Computed values

ωB97M-V//ωB97X-D3(BJ) gives the homogeneous gas-phase protolytic reaction between MoF₆ and CH₃SH producing Mo(CH₃S)F₅ and HF (remark: this method missed its lab check on transition metals' reaction enthalpies) a reaction enthalpy at 298 K of 37.1 kJ/mol, a Gibbs energy of reaction at 100 °C and 1 bar of 40.1 kJ/mol, a Gibbs energy of reaction at 200 °C and 1 bar of 40.9 kJ/mol, a Gibbs energy of reaction at 300 °C and 1 bar of 41.6 kJ/mol and a Gibbs energy of reaction at 400 °C and 1 bar of 42.2 kJ/mol.
PBE0-D3(BJ)//ωB97X-D3(BJ) gives the homogeneous gas-phase protolytic reaction between ReF₆ and N₂H₄ producing Re(NH₂NH)F₅ and HF (remark: the same calculation in ωB97M-V missed its lab check on transition metals' reaction enthalpies; spin-contaminated; strong spin-orbit coupling is left out) a reaction enthalpy at 298 K of -96.4 kJ/mol.